{"formula": "bare Mo(110)", "case": "surface Mo atom (bonded to 10 Mo, and to Cl of the adsorbate; level with the adsorbate-free surface's top heavy atom; one of 3 alike) beside the adsorbed product of the step SiH2Cl* → SiH2* + Cl* (earlier: SiH2Cl2 dissociates at its bond to Cl), coverage 0.89 per nm²", "xc": "RPBE ΔSCF on r2SCAN+rVV10 geometries", "remark": "its lab check passed, but had no case like this; the product may have lower forms", "core-level Mo 3d5/2 binding energy (from the Fermi level, calibrated to one measured line) [eV]": 227.76, "core-level Mo 3d5/2 binding-energy shift (relative to the substrate's own line) [eV]": -0.14}